Calculated properties

Q: What does PET-MAD-S 1.6 (machine-learned potential) give for HgZn₂SeTe₂ in #156 (remark: without LO-TO splitting)?
A: The highest Γ-point phonon frequency is 213 cm-1.

Task: estimate the HSE06 result for Sc₂PtAg in #123.
Answer: ΔHf -0.86 eV atom⁻¹

Task: estimate the mBEEF result for MgCdZn₂O₄ in #111.
Answer: theoretical energy band gap 1.52 eV

Task: estimate the r²SCAN result for GaAl₅P₃As₃ in #25 (remark: without LO-TO splitting).
Answer: highest Γ-point phonon frequency 444 cm-1

Q: What does PBEsol give for Rb₂Po in #139?
A: The highest Gamma-point phonon wavenumber of the calculated cell is 85.28 cm-1.

Task: estimate the r²SCAN result for Ti₆Al₂InN₃ in #12.
Answer: ΔHf -1.21 eV atom⁻¹

Q: What does sX-LDA give for 4H-SnS₂?
A: The theoretical minimum direct band gap is 2.038 eV.
Experimentally, SnS2 (CdI2 type, P-3m1) has a smallest direct gap of 2.88 eV (single crystal, forbidden direct transitions, optical absorption).

Task: estimate the LDA result for Ag2CdSiSeTe3 in Cm (-3.6% biaxial strain in the (100) plane) (remark: without LO-TO splitting).
Answer: highest Γ-point phonon frequency 396 cm-1